Simulation summary

| formula | symmetry | system | method | remark | result |
|---|---|---|---|---|---|
| Be₃P₂Se₂ | I4₁/amd | - | r2SCAN+rVV10 | - | volume 16 Å³ per atom |
| ZnNi₄O₈ | P6₃mc | - | r2SCAN+U | - | density 5.74 g/cm³ |
| KBaBiUO₇ | Imma | temperature: 900, bands: hse06, carriers: electrons, doping: 19 | AMSET without the carriers' screening of phonons (r2SCAN's bands fitted to HSE06's, without spin-orbit coupling) | - | mobility of electrons at 900 K by AMSET 0.0 cm²/(V s); mobility of electrons at 900 K by AMSET along the second-best axis 0.0 cm²/(V s); share of polar phonons in the pure crystal's scattering of electrons at 900 K 95 %; rate at which polar phonons scatter electrons in the pure crystal at 900 K 1331.6 per ps; mobility with 10¹⁹ electrons per cm³ at 900 K by AMSET 0.0 cm²/(V s); conductivity with 10¹⁹ electrons per cm³ at 900 K by AMSET 1 S/cm |
| PbHfO3 | R3c | - | a fit to the RPA's screening (on r2SCAN's bands) | - | inverse range of the screening 1.39 Å⁻¹ |
| Nb₂O₃N | Imm2 | - | r2SCAN | - | width of the clear window above the lowest plasmon 0.13 eV; width of the hyperbolic range of photon energy 0.94 eV; chroma C* 12; lightness L* 45; redness a* 7; yellowness b* -9 |
| Rb₄Li₆Mg₅H₇F₁₃ | Pmmm | - | r2SCAN+rVV10 | - | density 3.19 g/cm³; energy above competing phases 37 meV/atom; cohesive energy 3.80 eV/atom |
| MgCdSi₂As₄ | I-4 | - | HSE06 | - | computed band gap 1.9 eV |
| Pb₃Sn | P6₃/m | - | r2SCAN+rVV10 | - | magnetic moment 0.0 μB per atom |
| Sc₄Te₃I₂ | P-3m1 | - | r2SCAN | - | plasma frequency along b 3.90 eV |
| V₆IrSi | Pm-3 | (201)-oriented surface | r2SCAN | - | work function 4.5 eV |
| Ag₅Br₂Cl₄ | R-3m | (0001)-oriented surface | r2SCAN+rVV10 | - | work function 6.9 eV |
| Zn₃Al₂Ge₃P₈ | P-4 | - | r2SCAN | - | shear modulus 54 GPa; Young's modulus 134 GPa |
| Nb2CN | P63/mmc | - | r2SCAN | - | computed band gap 0.0 eV |
| PbLaSn₂SiP₃S₁₂ | P1 | - | r2SCAN | - | shear modulus 17 GPa; Young's modulus 41 GPa |
| HgGe₆SiSb₂ | I-4m2 | (001)-oriented surface | r2SCAN | - | surface energy 0.1 J/m² |
| NbVZn₄Ga₂ | P4/mmm | (111)-oriented surface | r2SCAN | - | work function 4.3 eV |
| SiSF₈ | P2₁/m | - | BSE on r2SCAN | - | linear dichroism of the S K edge 2.12 Mb; depth of the S K edge's first peak under the conduction band by the Bethe-Salpeter equation 7.4 eV |
| NaLaSn₂(P₂S₆)₂ | P1 | - | r2SCAN | - | formation energy -0.8 eV per atom |
| CuAlSi₂P₄ | I-4 | - | HSE06 | - | formation energy -0.4 eV per atom |
| CaLaPt | P4/mmm | (110) surface | r2SCAN | - | work function 2.9 eV |
| Na5Ca2N | R-3m | - | r2SCAN+rVV10 | - | formation energy -0.3 eV per atom |
| MgSnN₂ | Pna2₁ | - | full matrix elements in PBEsol, on HSE06's bands | - | electron mobility from full matrix elements 880 cm²/(V s) |
| ScCuAl₄ | I4/mmm | - | r2SCAN | - | magnetic moment 0.0 μB per atom |
| CaHf₃C₂N₂ | P6₃/mmc | - | r2SCAN | - | bulk modulus 207 GPa |
| Cu₂ZnSnO₄ | C2/m | temperature: 600, bands: hse06, doping: 21 | r2SCAN's bands fitted to HSE06's (with spin-orbit coupling) | - | band gap of the bands used, in HSE06 with spin-orbit coupling, negative for an overlap 1.81 eV |
| PdSb₄O₆ | Fd-3m | - | r2SCAN+rVV10 | with spin-orbit coupling | energy above competing phases 51 meV/atom |
| Ca₆Sn₂NH | Fm-3m | (111)-oriented surface | r2SCAN | - | ionization energy 3.5 eV |
| Li3B3Te2O12 | Ia-3d | - | r2SCAN | - | density 4.80 g/cm³; energy above competing phases 76 meV/atom; cohesive energy 4.96 eV/atom |
| PbGeS2 | P21/c | temperature: 600, bands: hse06, carriers: electrons, doping: 19 | strained cells' stresses (r2SCAN+rVV10) | - | longitudinal modulus, as AMSET was given it 64 GPa |
| PdWO₄ | Pnma | - | r2SCAN+U | - | formation energy -1.5 eV per atom |
| Zr₃Si₂ | P4/mbm | (201)-oriented surface | r2SCAN | - | work function 3.9 eV |
| Ho₃MnNi₄Sb₄ | P-43m | - | r2SCAN | - | volume 20 Å³ per atom |